First-principles data

At the r2SCAN+rVV10 level, C34H28Cl4Cu2N2O8 (P-1) shows an energy above hull of 253 meV/atom, a cohesive energy of 5.03 eV/atom and a density of 1.71 g/cm³. At the DFT (r2SCAN) level, CoRuAs6 (C2/m, #12) shows a quadrupole coupling size (Ru) of 79.3 MHz and a highest NQR line (Ru) of 23.5 MHz. At the DFT (r2SCAN) level, Y2PtAl6Si4 (R-3m, #166) shows an electrons per atom (filled shells, Y 4d) of 2.1, a band centre from the Fermi level (filled shells, Y 4d) of -2.97 eV, an electrons per atom (filled shells, Pt 5d) of 9.0, a band centre from the Fermi level (filled shells, Pt 5d) of -4.84 eV, an electrons per atom (filled shells, Al 3p) of 2.0 and a band centre from the Fermi level (filled shells, Al 3p) of -4.56 eV. At the DFT (r2SCAN) level, Sr2AlRhO6 (Fm-3m, #225) shows an absorption of a small sphere in water (400 to 700 nm) of 9.0 μm²/μm³ and an absorption of a small sphere in water (700 to 1350 nm) of 19 μm²/μm³. According to DFT (r2SCAN), Sc13In2 (P-1, #2) has a nearest neighbours (Sc–In) of 2.97 Å and a nearest neighbours (Sc–Sc) of 3.05 Å. According to hybrid DFT (HSE06), CaY2Se3 (Immm, #71) has a calculated band gap of 0.00 eV. According to DFT (r2SCAN), RbVO2(IO3)2 (P-1, #2) has a quadrupole coupling size (V) of 7.32 MHz and a highest NQR line (V) of 1.50 MHz. At the DFT (r2SCAN) level, lanthanum fluoride (LaF3) (P63cm, #185) shows a mean Bader charge (La) of 2.41 e and a mean Bader charge (F) of -0.80 e. At the DFT (r2SCAN) level, Pr3Ir4Ge13 (Pm-3n) shows a mean Bader charge (Pr) of 1.60 e, a mean Bader charge (Ir) of -1.11 e and a mean Bader charge (Ge) of -0.03 e. According to DFT (r2SCAN), Y2MgNi3Ge4 (P-4m2, #115) has a states at the Fermi level of 0.36 per eV per atom. At the r2SCAN+rVV10 level, MnAs2S4 (C2/m, #12) shows an energy above hull of 30 meV/atom, a cohesive energy of 3.54 eV/atom and a density of 3.72 g/cm³. At the r2SCAN+rVV10 level, K4LaCe3S8 (R-3m, #166) shows a volume of 28.1 Å³/atom. At the DFT (r2SCAN) level, NiIrGa (C2/m, #12) shows an electrons per atom (filled shells, Ga 4p) of 2.3 and a band centre from the Fermi level (filled shells, Ga 4p) of -4.62 eV. According to r2SCAN+rVV10, Ra2MgSb2 (Ibam, #72) has an electrons per atom (filled shells, Sb 5s) of 1.8, a band centre from the valence band top (filled shells, Sb 5s) of -8.19 eV, an electrons per atom (filled shells, Sb 5p) of 5.0 and a band centre from the valence band top (filled shells, Sb 5p) of -1.33 eV. According to DFT (r2SCAN), Sr2Ir4Ga3Ge (P-4m2) has a permittivity at 633 nm (ε1) of -2.8 and a permittivity at 633 nm (ε2) of 24. At the DFT (r2SCAN) level, Ag4Au4In (I4/mmm, #139) shows an absorption of a small sphere in water (400 to 700 nm) of 34 μm²/μm³ and an absorption of a small sphere in water (700 to 1350 nm) of 1.0 μm²/μm³.